AuKCs$_3$Cl$_3$ (space group P4/mmm, No. 123); PBEsol; hole mass (harmonic mean over directions) 0.587 m_e; shear modulus (Hill average) 6.64 GPa; Young's modulus (Hill average) 17.20 GPa; highest zone-centre vibration of the computed cell 116.0 cm⁻¹; energy of mixing from K4AuCl3 and Cs4AuCl3 in the Pm-3m structure 18.49 meV/atom; Poisson's ratio (Hill average) 0.296
BiSrS$_2$Cl (space group C2/m, No. 12); WC; hole mass (harmonic mean over directions) 2.552 m_e
ZnCd$_2$Te$_3$ (space group Cmc2$_1$, No. 36); LDA; hole mass (harmonic mean over directions) 0.151 m_e
Al$_4$Ga$_2$P$_5$As (space group P3m1, No. 156); r2SCAN+D3(BJ); hole mass (harmonic mean over directions) 0.373 m_e
Mg2SiSe4 (space group I-42m); MS-PBEl (remark: doubtful); hole mass (harmonic mean over directions) 1.401 m_e
ordered Ga$_{0.4}$Al$_{0.6}$N (space group R3m, No. 160); mTASK; hole mass (harmonic mean over directions) 0.550 m_e
PtSiO$_3$ (space group C2/m, No. 12); r2SCAN+rVV10 (remark: doubtful); hole mass (harmonic mean over directions) 2.741 m_e
Ga$_2$S$_2$BrI (space group Pmm2, No. 25); MVS (remark: doubtful); hole mass (harmonic mean over directions) 0.508 m_e
ScSbSe$_3$ (space group P2$_1$/m, No. 11); PBEsol; hole mass (harmonic mean over directions) 0.431 m_e; shear modulus (Hill average) 14.39 GPa; Young's modulus (Hill average) 36.79 GPa; Poisson's ratio (Hill average) 0.278; longitudinal speed of sound in a polycrystal 3.040 km/s
PbCdNa$_2$S$_2$Se$_2$ (space group Fmm2, No. 42); r2SCAN (remark: doubtful: two programs disagree under PBEsol); hole mass (harmonic mean over directions) 1.201 m_e
TaGaBa$_2$O$_6$ (space group Fm-3m, No. 225); PBEsol (remark: doubtful); hole mass (harmonic mean over directions) 1.258 m_e
InKO$_2$ (space group Pna2$_1$, No. 33); TM (remark: doubtful); hole mass (harmonic mean over directions) 1.909 m_e
NbAg$_3$S$_4$ (space group P-43m, No. 215); rMGGAC; hole mass (harmonic mean over directions) 0.835 m_e
Cs2Li2HfSe4 (space group C222); vdW-DF2; hole mass (harmonic mean over directions) 1.131 m_e
Ga$_2$In$_2$SbAs$_3$ (space group Cm, No. 8); HSE06; hole mass (harmonic mean over directions) 0.072 m_e
Cu$_2$YLaO$_4$ (space group P-6m2, No. 187), 2 + 2 superlattice; r2SCAN (remark: doubtful); hole mass (harmonic mean over directions) 2.800 m_e
KSrSb (space group P4/nmm); rVV10 (remark: doubtful); hole mass (harmonic mean over directions) 1.305 m_e
PbIn$_2$I$_6$ (space group R3, No. 146); r2SCAN+rVV10; hole mass (harmonic mean over directions) 2.704 m_e
GaAl6As5P2 (space group R3m); SCAN+rVV10; hole mass (harmonic mean over directions) 0.264 m_e
Lu$_2$Ac$_2$TeS$_5$ (space group Amm2, No. 38); r2SCAN; hole mass (harmonic mean over directions) 0.632 m_e; energy of mixing from AcLuS3 and AcLuTe3 in the Cmcm structure 60.82 meV/atom
BeNaAs (space group P4/nmm, No. 129); r2SCAN; hole mass (harmonic mean over directions) 0.307 m_e
Ga$_3$BP$_4$ (space group Amm2, No. 38); PBEsol; hole mass (harmonic mean over directions) 0.228 m_e; shear modulus (Hill average) 63.07 GPa; Young's modulus (Hill average) 155.4 GPa; Poisson's ratio (Hill average) 0.232; Vickers hardness (empirical estimate) 9.523 GPa
Pb$_2$CdI$_6$ (space group C2/m, No. 12); LDA; hole mass (harmonic mean over directions) 0.836 m_e
AgBiBr2Cl4Fr2 (space group No. 139); GAM; hole mass (harmonic mean over directions) 0.442 m_e